Compound  Space group  Theory  Formation energy [eV per atom]  experiment
AgRhS2  P3m1  r²SCAN+rVV10  -0.40  -
triclinic KNb₁₃O₃₃  P1, triclinic  DFT-r2SCAN  -2.88  -
cubic CaNi₆InN₂  Fm3̄m, cubic  DFT-r2SCAN  -0.12  -
monoclinic rubidium tetrathiotungstate  C2/m, monoclinic  r²SCAN+rVV10  -1.14  -
rhombohedral Ca₃CdZnAs₂Se₂  R3m, rhombohedral  DFT-r2SCAN  -1.44  -
monoclinic Fe₂Pt  C2/m, monoclinic  DFT-r2SCAN  -0.21  -
trigonal germanium arsenide  P3̄m1, trigonal  DFT-r2SCAN  0.07  -
triclinic Ba₁₂MoSn₄P₁₁  P1, triclinic  r²SCANh  -0.95  -
B2 ruthenium monosilicide  -  DFT-r2SCAN  -0.64  RuSi (phase not stated): formation enthalpy -15.9 kcal/mol (298 K)
trigonal Li₇Au₂  P3̄m1, trigonal  DFT-r2SCAN  -0.35  -
Cu2ZnSnTe2Se2  C2  r²SCAN+rVV10  -0.34  -
BaZrN2  P4/nmm  r²SCANh  -1.54  -